First-principles data

Within PET-MAD-S 1.6 (machine-learned potential), Mg2YAs2 in P-3m1 is found to have an incompressibility of 64 GPa.